First-principles data

Formula	Space group	System	Functional	Remark	Surface energy referenced to the bulk and molecular H₂ [J/m^2]
wurtzite SnC (101̄0) surface	P6₃mc	6.1 Å thick hydrogen-passivated film	GGA-PBEsol	-	-0.168
Ge₃Sn (101̄0) surface	P3̄m1	10.8 Å thick hydrogen-passivated film	GGA-PBEsol	-	0.327
wurtzite SiC (101̄0) surface	-	13.4 Å thick hydrogen-passivated film	PBE+D3	doubtful: it includes the strain energy of another functional's geometry	0.109
SnSi₂Ge₃ (112̄0) surface	P3m1	6.1 Å thick hydrogen-passivated film	GGA-PBEsol	-	0.243
BC8 Si (001) surface	-	6.7 Å thick hydrogen-passivated film	PBE+rVV10L	doubtful: it includes the strain energy of another functional's geometry	0.222
SnSi₂ (100) surface	I4̄m2	4.1 Å thick hydrogen-passivated film	GGA-PBE	-	0.202
Si5C	I-4m2	(100) surface, 7.1 Å film, hydrogen-capped	PET-MAD-S 1.6 (machine-learned potential)	-	-0.238
SiGe	Pmma	(001) surface, 5.6 Å film, hydrogen-capped	vdW-DF2	doubtful: it includes the strain energy of another functional's geometry	0.575
SnSiGe₂ (010) surface	Fmm2	9.9 Å thick hydrogen-passivated film	PET-MAD-S 1.6 (machine-learned potential)	-	0.532
diamond-cubic Ge (111) surface	-	16.4 Å thick hydrogen-passivated film	WC	doubtful: it includes the strain energy of another functional's geometry	0.338
Ge₅Si (112̄0) surface	P3m1	8.1 Å thick hydrogen-passivated film	GGA-PBE	-	0.297
SnGeSi₄ (112̄0) surface	P3m1	6.1 Å thick hydrogen-passivated film	GGA-PBE	-	0.127
SiSn (101̄1) surface	R3̄m	10.7 Å thick hydrogen-passivated film	GGA-PBEsol	-	0.252
SnGe (110) surface	F4̄3m	6.6 Å thick hydrogen-passivated film	GGA-PBE	-	0.386
Sn₂GeSi (112̄0) surface	P3m1	8.6 Å thick hydrogen-passivated film	GGA-PBE	-	0.133
alpha-Sn (110) surface	Fd3̄m	11.6 Å thick hydrogen-passivated film	SevenNet-0 (machine-learned potential)	-	0.355
C (101̄1) surface	R3̄	7.1 Å thick hydrogen-passivated film	PET-MAD-S 1.6 (machine-learned potential)	-	-1.674
GeSi₂ (112̄0) surface	P3m1	5.8 Å thick hydrogen-passivated film	GGA-PBE	doubtful: it includes the strain energy of another functional's geometry	0.178
GeSi₅ (100) surface	Imm2	7.8 Å thick hydrogen-passivated film	LAK	doubtful: it includes the strain energy of another functional's geometry	0.068